Simulation summary

1. MoSi2 (molybdenum disilicide) (space group I4/mmm), point defect Mg_i: RPBE on r2SCAN geometries (remark: not checked against measurements; may not be converged with the cell's size; it pushes an atom of Si off its site) Mg defect formation energy (reference: elemental bulk Mg) 5.69 eV
2. Mo(110)–amorphous Al2O3–Mo(110) junction with O added at an areal density of 6.2 nm⁻², O atom (bonded to 2 Al at 1.72 to 1.88 Å and 1 Y at 2.17 Å; bonded to the added Y; 3.4 Å into the amorphous Al2O3 from the electrode's outer plane) at Y on Al's site (2.4 Å into the amorphous Al2O3 from the electrode's outer plane) in a stack: LAK ΔSCF on r2SCAN geometries (remark: atoms' shifts narrowly missed their lab check; one small model of the interface; the stack has a lower, rebuilt form; the shift's zero is unsure by a few tenths of an eV) O 1s binding energy shift with respect to the average in defect-free amorphous Al2O3 at 3–5.5 Å from the metal -1.04 eV
3. acetylacetone (enol) adsorbed on fluorinated bixbyite In2O3(111), with 10.1 F per nm², coverage 0.56 per nm², intact: r2SCAN+rVV10 (remark: one of several forms of this termination) adsorbate charge state from Bader charge analysis (net charge, electron gain negative) 0.14 e, vacuum level shift upon adsorption -1.07 eV
4. the reaction CH3CNCH2* → CH3CN* + CH2* on Ni/Si-terminated NiSi(010) (axes b < a < c): RPBE//rev-vdW-DF2 (remark: not checked against measurements) reaction energy at infinite separation of the adsorbed species -0.69 eV
5. gaseous Cu(HCOO)(dmap), dmap: 1-dimethylamino-2-propoxide: ωB97M-V//ωB97X-D3(BJ) ground-state spin multiplicity 2
6. β-Si3N4(0001) with 6.0 NH2 and 6.0 NH per nm², C atom (in a molecule with no bond to the surface; bonded to 2 H and 2 C) of intact adsorbed (3-aminopropyl)triethoxysilane, coverage 0.67 per nm²: r2SCAN ΔSCF on r2SCAN+rVV10 geometries (remark: not checked against measurements) core-level C 1s binding-energy shift (relative to C bonded to 2 H and 2 C in gaseous APTES) -0.85 eV, initial-state part of the C 1s shift (relative to C bonded to 2 H and 2 C in gaseous APTES) 0.02 eV, final-state (screening) part of the C 1s shift (relative to C bonded to 2 H and 2 C in gaseous APTES) -0.87 eV
7. hexagonal La2O3 (space group P-3m1), Co on La's site, charge -1, spin 3/2, about C3v symmetry, nucleus: La with 7 O at 2.37 to 2.84 Å, 3.92 Å from the atom with the most spin, mean of 6 alike: r2SCAN on HSE06 geometries Voronoi spin population of the atom 0.004 electrons
8. a free-standing (101) film of 8 cation layers cut from polar orthorhombic (Pca21) HfO2, polar axis c, with 1 HF taken up on each face per 36 Å² cell: HSE06 on r2SCAN+rVV10 geometries (remark: not checked against measurements; it may have no barrier to the lower form; sensitive to the arrangement of H; only metastable) difference in vacuum energy level, positively poled face minus negatively poled face -2.77 eV
9. hydroxylated monoclinic ZrO2(-111), with 4.5 bridging OH per nm², surface O atom (bonded to H and 2 Zr, and to Hf of the adsorbate; 0.2 Å below the adsorbate-free surface's top heavy atom) beside the adsorbed product of the step O-H* + O-HfCl3* → (O)2HfCl2* + HCl (earlier: HfCl4 binds at O-H and loses Cl as HCl), coverage 0.75 per nm²: r2SCAN on r2SCAN+rVV10 geometries (remark: the product may have lower forms) Bader effective charge of oxygen in the ground state -1.31 e, net Bader charge of the core-ionized oxygen atom, core-hole charge included -0.88 e
10. gaseous FeI2(CO), name: carbonyldiiodoiron: CCSD(T)//ωB97X-D3(BJ) (remark: not checked against measurements; this method's vertical and adiabatic electronic energies are in an impossible order, so at least one is poor) first vertical ionization energy 8.74 eV, adiabatic IP (cation undergoes rearrangement) 8.96 eV
11. amorphous In-Ga-Zn oxide (In:Ga:Zn = 1:3:6), In atom (bonded to 5 O at 2.06 to 2.18 Å), defect-free, quenched sample 8: DFT-r2SCAN (remark: such values missed their lab check, which had only other elements; a learned potential made the glass) C_Q(¹¹⁵In) 302 MHz, quadrupolar asymmetry 0.48
12. the reaction Co(CH3CH(CH3)NCHCNCH(CH3)CH3)* → Co* + CH3CH(CH3)NCHCNCH(CH3)CH3* on Co/Si-terminated CoSi(100) precovered with 12.8 Si per nm², 1.56 nm² cell: rev-vdW-DF2 (remark: this method puts whole depositions too far uphill; the surface itself rearranges; the layer rearranges into a higher form than its reference, and a lower one may exist) reaction energy at infinite separation of the adsorbed species -0.14 eV
13. the reaction CHNH* → CNH* + H* on Al/Cu-terminated η2-CuAl(001) (axes b < c < a): r2SCAN+rVV10//rev-vdW-DF2 (remark: the same calculation in rev-vdW-DF2 missed its lab check) reaction barrier measured from the adsorbed reactant 1.71 eV
14. amorphous multicomponent oxide with In, Ga and Zn cations in a mole ratio of 2:1:2, Zn atom (neighbours O at 1.90, 1.92 and 1.95 Å; nearest metal Ga at 2.88 Å; 1.6 Å from the defect) at an O vacancy with one H 3.8 Å away (charge 0; as H on metal; the missing O was bonded to 2 In and 1 Zn; the metals nearest to the vacant site are Zn at 1.6 Å, Ga at 1.8 Å, Zn at 2.2 Å, Zn at 3.1 Å and In at 3.1 Å): DFT-r2SCAN (remark: not checked against measurements; a learned potential made the glass; the isotropic part lacks core polarization; this form is never the stable one in HSE06) ⁶⁷Zn isotropic hf coupling 94.0 MHz, ⁶⁷Zn hyperfine tensor eigenvalue closest to zero 84.0 MHz, ⁶⁷Zn hyperfine principal value (intermediate in magnitude) 87.0 MHz, ⁶⁷Zn hyperfine tensor eigenvalue of greatest magnitude 113 MHz
15. pristine Ni(111), ordered monolayer of the thiol C8H18S (R-SH → RS* + ½ H2, R = octyl), 3.85 molecules per nm², 1 per cell: r2SCAN+rVV10 on rev-vdW-DF2 geometries (remark: not checked against measurements) energy change per molecule on reaction of the gas with the uncoated surface (negative if energy is released) -2.44 eV, bare-surface work function Φ0 5.03 eV
16. carbon substituting for oxygen together with added hydrogen near the amorphous Al2O3/amorphous InGaZnO4 interface, 1.2 Å into the amorphous InGaZnO4 from interface 1: DFT-r2SCAN (remark: one site in one model; the passivant doesn't stay bonded at the defect; its depth differs with its charge; this method missed its lab check) d(O-H), q = +7 0.982 Å, harmonic O-H bond-stretching frequency, q = +7 3419 cm^-1, fundamental O-H stretch frequency (anharmonic), charge state +7 3156 cm^-1, harmonic O–deuterium stretch wavenumber, q = +7 2489 cm^-1, anharmonically corrected O-D stretch wavenumber for charge state +7 2351 cm^-1
17. adsorbed NiCl2 reacting with adsorbed Si to give adsorbed NiCl plus adsorbed SiCl on the Si-terminated (111) surface of NiSi2 precovered with 15.6 Si per nm², 1.15 nm² cell: harmonic transition-state theory on RPBE//rev-vdW-DF2 (remark: an adsorbed state may be short-lived; the surface itself rearranges; a lower path, on which other bonds change too, may exist; the path may rise further; only an estimate, as no saddle converged) log10 kb (s⁻¹ per site, unit coverages) at 300 °C 2.3
18. pristine Cu(100), C atom (bonded to H, 2 C and Hf; one of 5 alike) of intact adsorbed HfCp(NMe2)3, coverage 0.99 per nm²: r2SCAN ΔSCF on r2SCAN+rVV10 geometries (remark: not checked against measurements; the hole is probably overscreened in this small cell; a charge-transfer final state, so the main line may lie higher) core-level C 1s binding-energy shift (relative to C bonded to H, 2 C and Hf in gaseous HfCp(NMe2)3, after adding the adsorbate-free surface's work function) 0.15 eV, final-state (screening) part of the C 1s shift (relative to C bonded to H, 2 C and Hf in gaseous HfCp(NMe2)3, after adding the adsorbate-free surface's work function) -1.64 eV
19. ceria (CeO2) (space group Fm-3m), interstitial Co: r2SCAN with HSE06 band edges (remark: a lower state may be missing; less sure for a partly filled d or f shell; r2SCAN misplaces the host's 4f levels; the host's gap may be too narrow) E(+4/+2) - E_VBM 0.79 eV, E_CBM - E(+4/+2) 2.84 eV, E(+2/+1) - E_VBM 2.68 eV, E_CBM - E(+2/+1) 0.95 eV
20. (CH3)3CNH2* → CH3C(CH2)(CH3)NH2* + H* on Mo(110) already carrying 10.7 × 10¹⁴ CO/cm², 1.12 nm² cell: rev-vdW-DF2 (remark: this method missed its lab check on clean surfaces' barriers; it binds differently on the clean surface) ΔΔE_TS (covered − clean, each vs. gas phase) 1.00 eV
21. pristine Rh(111), ordered monolayer of the amine C10H6F17N (R-NH2 → RNH2*, R = 1H,1H,2H,2H-perfluorodecyl), 2.3 molecules per nm², 1 per cell: rev-vdW-DF2 (remark: not checked against measurements) energy change per molecule on reaction of the gas with the uncoated surface (negative if energy is released) -1.90 eV, area-normalised energy of reaction between the uncoated substrate and the vapour (negative when exothermic) -4.4 eV/nm², bare-surface work function Φ0 5.46 eV
22. Si(100)-(2×1) slab with one OH at the same end of every dimer in a row and one H at the opposite end, N atom (in C4H12NSi; bonded to 2 C and Si; accepting an H bond from O) of the adsorbed product of the step O-H* + SiH2(NEt2)2 → O-SiH2(NEt2)* + HNEt2, coverage 0.85 per nm²: r2SCAN+rVV10 (remark: the surface is metastable, as it has a lower form; the product may have lower forms) internuclear distance of the nitrogen-carbon bond 1.48 Å, internuclear distance of the nitrogen-silicon bond 1.75 Å, H···A contact length of the accepted hydrogen bond (D = O) 1.73 Å, perpendicular height above the outermost heavy atom of the adsorbate-free substrate 1.8 Å
23. gaseous InMe2(iPr-amd), name: (N,N'-diisopropylacetamidinato)dimethylindium: binary-encounter-Bethe (BEB) theory on Hartree-Fock orbitals with an ωB97M-V threshold (remark: not checked against measurements) total ionisation cross section σ_ion for 8 eV electrons 0.131 Å², total ionisation cross section σ_ion for 10 eV electrons 0.654 Å², total ionisation cross section σ_ion for 12 eV electrons 1.60 Å², total ionisation cross section σ_ion for 15 eV electrons 4.17 Å², total ionisation cross section σ_ion for 20 eV electrons 11.4 Å², total ionisation cross section σ_ion for 30 eV electrons 22.3 Å²
24. V_O with 2 Al replacing 2 adjacent Hf near the a-HfO2/a-SiO2 interface, 1.2 Å into the amorphous HfO2 from interface 1: HISS (remark: one site in one model; a metastable level in HSE06; the glass itself may hold the carrier; a nearby site is lower; a lower state of another sort isn't counted; includes a wider rearrangement of the stack; the same calculation in HSE06 missed its lab check) (-1/-2) charge transition level above the VBM of amorphous HfO2 5.41 eV